DFT results

compound	space group	case	theory	remark	result
monoclinic S2 Se2 Ta1 W1	Cm	-	TM	-	density of states within about 0.2 eV of the Fermi level 0.449 states/eV per atom
Ti3Nb2Ru5	P4/mmm	(110) surface, 6.5 Å film	SOGGA	doubtful	density of states within about 0.2 eV of the Fermi level 0.746 states/eV per atom
hexagonal Co1 W1(101̄0) surface	P6₃/mmc	4.1 Å slab	r2SCAN	-	density of states within about 0.2 eV of the Fermi level 1.339 states/eV per atom
In1 Nb2 Ti2	-	(010)-oriented film, film thickness ~11 Å, plane indexed on the ordered lattice	HSE06	-	density of states within about 0.2 eV of the Fermi level 0.848 states/eV per atom
Ca3Pd2Ag	P4/mmm	(110) surface, 7.5 Å film	r2SCAN+SOC	doubtful	density of states within about 0.2 eV of the Fermi level 0.338 states/eV per atom
CdSn3Te4	P4/mmm	(110) surface, 15.5 Å film	r2SCAN+SOC	doubtful: the k-mesh, or the interpolation on it, may be too coarse	density of states within about 0.2 eV of the Fermi level 0.146 states/eV per atom
rhombohedral Au1 V6(101̄0) surface	R3̄	16.1 Å slab	rMS-RPBEl	-	density of states within about 0.2 eV of the Fermi level 1.057 states/eV per atom
rhombohedral Al1 C2 Nb1	R3̄m	-	WC	-	density of states within about 0.2 eV of the Fermi level 0.191 states/eV per atom; mean Fermi velocity 6.747 10⁵ m/s
orthorhombic Au1 Mg2 Y1(100) surface	Cmcm	10.9 Å slab	r2SCAN	-	density of states within about 0.2 eV of the Fermi level 0.639 states/eV per atom
Ag4SnSb	P4/mmm	(110) surface, 5.2 Å film	r2SCAN+D3(BJ)	doubtful: the average over energy may be far from the value at the Fermi level itself, and can even change the other way	density of states within about 0.2 eV of the Fermi level 0.400 states/eV per atom
orthorhombic Au2 Mg3 Zr1(110) surface	Pmc2₁	12.1 Å slab	mBEEF	-	density of states within about 0.2 eV of the Fermi level 0.522 states/eV per atom
tetragonal Al3 Co2 Fe1	P4/mmm	-	PBEsol	-	density of states within about 0.2 eV of the Fermi level 0.592 states/eV per atom; spin polarisation near the Fermi level -45.14 %; largest spin moment on one atom 0.433 μB
orthorhombic Al4 Mg1 Y1	Immm	-	r2SCAN+rVV10	-	density of states within about 0.2 eV of the Fermi level 0.340 states/eV per atom
tetragonal Fe1 Mn2 Ni2 Pd1	P4mm	-	r2SCAN	-	density of states within about 0.2 eV of the Fermi level 0.460 states/eV per atom; spin polarisation near the Fermi level -41.60 %; largest spin moment on one atom 3.970 μB
Ga1 Sc1 Y1	-	(100)-oriented film, ca. 8 Å thick, in the ordered crystal's own setting, outermost Ga sites occupied by Cd	r2SCAN	-	density of states within about 0.2 eV of the Fermi level 1.312 states/eV per atom
cubic Co1 Ni1 Zn1 Zr1(110) surface	F4̄3m	4.2 Å slab	HSE06	doubtful	density of states within about 0.2 eV of the Fermi level 0.488 states/eV per atom
Ir8 Mg1	-	(110)-oriented film, parent-cubic {100} orientation, thickness of about 12 Å, with replacement of the outermost iridium by cobalt	HSE06	-	density of states within about 0.2 eV of the Fermi level 0.485 states/eV per atom; spin polarisation near the Fermi level -14.85 %; largest spin moment on one atom 2.350 μB
Y6MoSb2	P-62m	(10-10) surface, 7.0 Å film	LDA	-	density of states within about 0.2 eV of the Fermi level 0.844 states/eV per atom
orthorhombic Al1 Cu6 Zn5(010) surface	Cmmm	6.3 Å slab	r2SCAN+rVV10	doubtful	density of states within about 0.2 eV of the Fermi level 0.492 states/eV per atom
monoclinic Ca2 In1 Ir2 Sn3	Cm	-	LDA	-	density of states within about 0.2 eV of the Fermi level 0.408 states/eV per atom
tetragonal Pd1 Rh2 Sn1(100) surface	I4/mmm	4.1 Å slab	r2SCAN	-	density of states within about 0.2 eV of the Fermi level 1.601 states/eV per atom
monoclinic Ir1 Ni1 Y2(100) surface	P2₁/m	15.6 Å slab	r2SCAN	-	density of states within about 0.2 eV of the Fermi level 0.559 states/eV per atom
monoclinic Al2 Cu4 Sr3(110) surface	C2/m	8.0 Å slab	HISS	-	density of states within about 0.2 eV of the Fermi level 0.541 states/eV per atom
rhombohedral Cu1 Pd2 Sn4(101̄1) surface	R3̄m	3.7 Å slab	PBEsol	doubtful	density of states within about 0.2 eV of the Fermi level 0.695 states/eV per atom
tetragonal Cu4 Pt5(100) surface	I4/mmm	4.0 Å slab	PBEsol	-	density of states within about 0.2 eV of the Fermi level 1.570 states/eV per atom
orthorhombic Al4 Nb1 Ni2 Ru3	Amm2	-	r2SCAN-L	-	density of states within about 0.2 eV of the Fermi level 0.518 states/eV per atom
tetragonal Hf1 Zn5 Zr4(110) surface	P4/mmm	9.3 Å slab	HSE06	-	density of states within about 0.2 eV of the Fermi level 0.495 states/eV per atom
orthorhombic Co4 Ni1 Pt1(110) surface	Pmm2	4.1 Å slab	PBEsol	-	density of states within about 0.2 eV of the Fermi level 1.126 states/eV per atom; spin polarisation near the Fermi level -75.57 %; largest spin moment on one atom 1.886 μB
orthorhombic Ge1 Y1(100) surface	Pnma	15.8 Å slab	HSE06	-	density of states within about 0.2 eV of the Fermi level 0.499 states/eV per atom
SrCa3Zn	Cm	(010) surface, 6.2 Å film	HSE06	-	density of states within about 0.2 eV of the Fermi level 0.947 states/eV per atom
tetragonal Nb1 Pd7(100) surface	I4/mmm	7.8 Å slab	PBEsol	-	density of states within about 0.2 eV of the Fermi level 0.666 states/eV per atom
triclinic Ga3 Zn7	P1̄	-	HSE06	-	density of states within about 0.2 eV of the Fermi level 0.233 states/eV per atom